First-principles data

[DFT-LDA] NaYSSe [R3m, No. 160], strained +3% in shear between [0001] and [1-100]: median photon energy of the optical transitions = 5.376 eV
[r²SCAN] Pb2H3Br [P-3m1, No. 164]: median photon energy of the optical transitions = 4.265 eV
[LAK] barium scandium tin oxide Ba2Sc2Sn2O [I4/mmm, No. 139] (remark: doubtful: so small a gap may close between the k-points): median photon energy of the optical transitions = 1.171 eV
[BEEF-vdW] InLuGe2O7 [C2/m, No. 12]: median photon energy of the optical transitions = 9.111 eV
[TPSS] SrAl2O4 [P21]: median photon energy of the optical transitions = 10.92 eV
[r2SCAN+D3(BJ)] Ti2Cl3Br3 [Amm2, No. 38], (010) biaxial strain, ε_∥ = +3%, ε_⊥ = 0: median photon energy of the optical transitions = 4.347 eV, ΔE vs. the undeformed cell = 7.172 meV per atom, average in-plane stress (tensile positive) = 1.619 GPa
[r²SCAN] 8H-SiC [P63mc], +5.4% shear strain between [11-20] and [1-100]: median photon energy of the optical transitions = 7.971 eV, ΔE vs. the undeformed cell = 19.41 meV per atom, shear stress τ = 11.14 GPa
[GGA-PBEsol] SrTa2O6 [P4/mmm], +1% biaxial strain in the (001) plane: median photon energy of the optical transitions = 6.110 eV, ΔE vs. the undeformed cell = 3.570 meV per atom, average in-plane stress (tensile positive) = 4.402 GPa
[MVS] CaAgSb [Pnma], +0.5% biaxial strain in the (001) plane: median photon energy of the optical transitions = 3.328 eV
[r²SCAN] Ag2AsOF5 [Imm2, No. 44], (001) in-plane biaxial strain of -2%: median photon energy of the optical transitions = 10.66 eV, ΔE vs. the undeformed cell = 3.819 meV per atom, average in-plane stress (tensile positive) = -1.544 GPa
[mBJ] SrBiO3 [C2/m]: median photon energy of the optical transitions = 4.060 eV
[rev-vdW-DF2] MoO3-II: median photon energy of the optical transitions = 5.179 eV